{"compound": "Cu3TaSSe3", "space_group": "R3m", "method": "DFT-PBEsol", "effective mass of electrons [m₀]": 1.11}
{"compound": "YGaN2", "space_group": "P3m1", "method": "HSEsol", "effective mass of electrons [m₀]": 0.17}
{"compound": "CsKMg2Sb2", "space_group": "P4mm", "method": "hybrid DFT (HSE06)", "effective mass of electrons [m₀]": 0.28}
{"compound": "BeSiP2", "space_group": "Pmn21", "method": "DFT-PBEsol", "remark": "doubtful: the gap is so narrow that the bands may be inverted", "effective mass of electrons [m₀]": 0.33}
{"compound": "ordered GaP0.4As0.6", "space_group": "Imm2", "method": "mBEEF", "effective mass of electrons [m₀]": 0.08}
{"compound": "ordered Sn0.625Ge0.375O", "space_group": "Pmm2", "method": "TM", "remark": "doubtful: the gap is so narrow that the bands may be inverted", "effective mass of electrons [m₀]": 0.23}
{"compound": "Cd5SeS2Te2", "space_group": "Cm", "method": "LMBJ", "effective mass of electrons [m₀]": 0.18}
{"compound": "Fr2Tl3I5", "space_group": "C2/m", "method": "hybrid DFT (HSE06)", "remark": "doubtful", "effective mass of electrons [m₀]": 0.51}
{"compound": "Zr2Au2AlGa", "space_group": "P-4m2", "method": "hybrid DFT (HSE06)", "effective mass of electrons [m₀]": 0.35}
{"compound": "ZnGa2SeTe3", "space_group": "P1", "method": "hybrid DFT (HSE06)", "effective mass of electrons [m₀]": 0.21}
{"compound": "Mg2GaPN4", "space_group": "Pmn21", "method": "hybrid DFT (HSE06)", "effective mass of electrons [m₀]": 0.32}
{"compound": "Mg2Cd3S3Se2", "space_group": "R3m", "method": "DFT-PBEsol", "effective mass of electrons [m₀]": 0.14}